Calculated properties

amorphous SiO2 with 4.1 OH/nm², reaction O-H* + HfCl4 → O-HfCl3* + HCl at a full inhibitor layer of 1,3-dimethylimidazol-2-ylidene (bound by IMe + H* → C5H9N2*; 0.7 per nm²), 1.45 nm² cell, gas at 10 Pa by transition-state theory on rev-vdW-DF2//r2SCAN+rVV10 (remark: not checked against measurements; one patch of a glass that a learned potential made; the slab has a lower form; with estimated vibrations) => activation energy for reaction out of the adsorbed state from the Arrhenius equation at 250 °C 0.76 eV, log10 k_fwd (k_fwd in s⁻¹, adsorbed reactant) at 250 °C 5.8, log10 of the backward rate constant (s⁻¹) at 250 °C 9.2, k_B T² d ln k_des/dT for the gaseous product at 250 °C 0.29 eV, decadic logarithm of the rate constant for release of the gaseous product from the surface in s⁻¹ at 250 °C 12.8, log10 of the reaction probability at 250 °C 0.0
amorphous Al2O3 with 7.2 OH/nm², reaction [C2H5O]* + Ru(tmm)(CO)3 → [C2H5O]Ru(tmm)(CO)2* + CO (Ru(tmm)(CO)3 = tricarbonyl(trimethylenemethane)ruthenium) at a full inhibitor layer of ethanol (bound by EtOH + OH* → C2H5O* + H2O; 5.4 per nm²), less one molecule per cell,, 1.11 nm² cell, gas at 10 Pa by transition-state theory on ωB97M-V//r2SCAN+rVV10 (remark: not checked against measurements; a spectator ligand has slipped on or left its metal; from a constrained structure, not a true saddle; one patch of a glass that a learned potential made; the slab has a lower form; the true top may be higher; with estimated vibrations) => activation energy for reaction out of the adsorbed state from the Arrhenius equation at 250 °C 2.28 eV, log10 k_fwd (k_fwd in s⁻¹, adsorbed reactant) at 250 °C -8.9, log10 of the reaction probability at 250 °C -19.8
pristine Ru(0001), reaction Hf(NEtMe)4 → C12H31HfN4* + H* (by C-H scission; Hf(NEtMe)4 = tetrakis(ethylmethylamido)hafnium), 1.01 nm² cell, gas at 10 Pa by transition-state theory on optB88-vdW//r2SCAN+rVV10 (remark: r2SCAN+rVV10 missed its lab check on sticking probabilities; crowded by its periodic images) => activation energy for reaction out of the adsorbed state from the Arrhenius equation at 250 °C 0.36 eV, log10 k_fwd (k_fwd in s⁻¹, adsorbed reactant) at 250 °C 9.6, log10 of the backward rate constant (s⁻¹) at 250 °C 4.8, log10 of the reaction probability at 250 °C 0.0
bare Cu(111), reaction Hf(NMe2)4 → C8H23HfN4* + H* (by C-H scission; Hf(NMe2)4 = tetrakis(dimethylamido)hafnium) at a full inhibitor layer of CF3COOH (bound by CF3COOH → C2O2F3* + ½ H2; 6.1 per nm²), 1.48 nm² cell, gas at 10 Pa by transition-state theory on r2SCAN+rVV10 (remark: not checked against measurements; a higher saddle may lie on the way; a surface atom is drawn up, over an unknown barrier; an unconfirmed saddle; the adsorbed precursor is ionized, so this holds only at about one per cell; the inhibitors move aside, over an unknown barrier; with estimated vibrations) => activation energy for reaction out of the adsorbed state from the Arrhenius equation at 250 °C 3.24 eV, log10 of the pre-exponential factor for the reaction from the adsorbed state in s⁻¹ at 250 °C 9.9, log10 k_fwd (k_fwd in s⁻¹, adsorbed reactant) at 250 °C -21.3
hydroxylated monoclinic ZrO2 (-111) surface with a bridging OH density of 4.5 nm⁻², reaction [C4H10O3P]H* + Ru(EtCp)2 → [C4H10O3P]Ru(EtCp)* + EtCpH (Ru(EtCp)2 = bis(ethylcyclopentadienyl)ruthenium) at a full inhibitor layer of butylphosphonic acid (bound by BuPO3H2 + OH* → PC4H10O3* + H2O; 4.5 per nm²), 1.33 nm² cell, gas at 10 Pa by transition-state theory on rev-vdW-DF2//r2SCAN+rVV10 (remark: not checked against measurements; the reference layer relaxed to a lower form; with estimated vibrations) => activation energy for reaction out of the adsorbed state from the Arrhenius equation at 250 °C 3.08 eV, log10 k_fwd (k_fwd in s⁻¹, adsorbed reactant) at 250 °C -17.2, log10 of the backward rate constant (s⁻¹) at 250 °C 4.7, k_B T² d ln k_des/dT for the gaseous product at 250 °C 1.01 eV, decadic logarithm of the rate constant for release of the gaseous product from the surface in s⁻¹ at 250 °C 6.5, log10 of the reaction probability at 250 °C -29.7
clean (100) surface of TiN, reaction [C5H7O2]* + Ru(PhEt)(Et-chd) → [C5H7O2]Ru(PhEt)* + Et-chd (Ru(PhEt)(Et-chd) = (1-ethyl-1,4-cyclohexadiene)(ethylbenzene)ruthenium) at a full inhibitor layer of acetylacetone (enol) (bound by Hacac → C5H7O2* + ½ H2; 3.4 per nm²), 1.78 nm² cell, gas at 10 Pa by transition-state theory on rev-vdW-DF2//r2SCAN+rVV10 (remark: not checked against measurements; from a constrained structure, not a true saddle; with estimated vibrations) => activation energy for reaction out of the adsorbed state from the Arrhenius equation at 250 °C 5.35 eV, log10 k_fwd (k_fwd in s⁻¹, adsorbed reactant) at 250 °C -37.7, log10 of the reaction probability at 250 °C -52.1
amorphous Si3N4, surface groups: 4.3 NH2/nm² + 4.3 NH/nm², reaction N-H* + MoF6 → N-MoF5* + HF at a full inhibitor layer of acetic acid (bound by AcOH + NH2* → C2H3O2* + NH3; 4.3 per nm²), 1.16 nm² cell, gas at 10 Pa by transition-state theory on r2SCAN+rVV10 (remark: not checked against measurements; its edge-sharing tetrahedra may be unusually reactive; one patch of a glass that a learned potential made; the slab has a lower form; with estimated vibrations) => activation energy for reaction out of the adsorbed state from the Arrhenius equation at 400 °C 0.91 eV, log10 of the pre-exponential factor for the reaction from the adsorbed state in s⁻¹ at 400 °C 11.2, log10 k_fwd (k_fwd in s⁻¹, adsorbed reactant) at 400 °C 4.4, log10 of the backward rate constant (s⁻¹) at 400 °C 3.1, k_B T² d ln k_des/dT for the gaseous product at 400 °C 0.47 eV, log₁₀ of the Arrhenius prefactor for desorption of the gaseous reaction product, in s⁻¹, at 400 °C 15.5
bare W(110), reaction Mo(cht)(CO)3 → C10H7MoO3* + H* (by C-H scission; Mo(cht)(CO)3 = tricarbonyl(cycloheptatriene)molybdenum) at a full inhibitor layer of aniline (bound by aniline → C6H6N* + ½ H2; 2.0 per nm²), 1.48 nm² cell, gas at 10 Pa by transition-state theory on r2SCAN+rVV10 (remark: not checked against measurements; with estimated vibrations) => activation energy for reaction out of the adsorbed state from the Arrhenius equation at 250 °C 0.16 eV, log10 of the pre-exponential factor for the reaction from the adsorbed state in s⁻¹ at 250 °C 13.1, log10 k_fwd (k_fwd in s⁻¹, adsorbed reactant) at 250 °C 11.5, log10 of the backward rate constant (s⁻¹) at 250 °C 6.9, log10 of the reaction probability at 250 °C 0.0